DFT results

Calculations on InGaS2 [I4/mcm] with r²SCAN yield a mean density of states in a window of roughly ±0.4 eV centred on E_F of 0.090 states/eV per atom.
With GGA-PBEsol, we obtain for a neutral lanthanum antisite on the calcium site (LaCa) in Ca2La4As3N2 [I4/mmm] (33-atom cell) a mean density of states in a window of roughly ±0.4 eV centred on E_F of 0.261 states/eV per atom.
Calculations on a zinc substitutional on silicon (ZnSi) (5-fold site) in YIr2Si2 [P4/nmm] (25% Zn) with GGA-PBEsol yield a mean density of states in a window of roughly ±0.4 eV centred on E_F of 0.536 states/eV per atom.
With BEEF-vdW, we obtain for Sc4As2SeS [P2/m] a mean density of states in a window of roughly ±0.4 eV centred on E_F of 0.430 states/eV per atom.
Calculations on a neutral tin antisite on the palladium site (SnPd) (site 3 of 4) in Pd9Sn2Bi [P4/mmm] (24-atom cell) with r²SCAN yield a mean density of states in a window of roughly ±0.4 eV centred on E_F of 0.512 states/eV per atom.
With LDA, we obtain for phi-AgIn2 [I4/mcm] a mean density of states in a window of roughly ±0.4 eV centred on E_F of 0.404 states/eV per atom.
Calculations on La3NiSn [P63/mmc] with GGA-PBEsol yield a mean density of states in a window of roughly ±0.4 eV centred on E_F of 1.026 states/eV per atom.
With r2SCAN+SOC, we obtain for CrTi2Ge2 [P4/mbm] a mean density of states in a window of roughly ±0.4 eV centred on E_F of 0.508 states/eV per atom.
With r2SCAN+SOC, we obtain for a gold substitutional on silicon (AuSi) in CsCl-type RuSi (1 in 16) a mean density of states in a window of roughly ±0.4 eV centred on E_F of 0.222 states/eV per atom.
With HSE06, we obtain for a neutral silicon vacancy (VSi) (next to 4 Co, 2 Ge and 2 Ni) in Co2Ni2GeSi3 [Pm] (32-atom cell) a mean density of states in a window of roughly ±0.4 eV centred on E_F of 0.224 states/eV per atom.
Calculations on NbMo7 [R-3m] with r²SCAN yield a mean density of states in a window of roughly ±0.4 eV centred on E_F of 0.512 states/eV per atom.
Calculations on an arsenic substitutional on tellurium (AsTe) in SnSTe [I41md] (1 in 8) with r2SCAN-L yield a mean density of states in a window of roughly ±0.4 eV centred on E_F of 0.323 states/eV per atom.